Simulation summary

[r2SCAN+rVV10] KMgIrCl6 (P-31c): minimum iridium–chlorine bond distance d_min = 2.36 Å, minimum magnesium–chlorine bond distance d_min = 2.49 Å, minimum potassium–chlorine bond distance d_min = 3.07 Å
[DFT (r2SCAN)] MoPd7 (I4/mmm) (remark: metallic, and in good metals electrons carry most of the heat): bulk-to-shear modulus ratio = 2.59, longitudinal sound velocity v_L = 5.07 km/s, transverse speed of sound = 2.56 km/s, average sound speed v_avg = 2.87 km/s, T_Debye = 347 K, minimum lattice thermal conductivity κ_min = 0.94 W m⁻¹ K⁻¹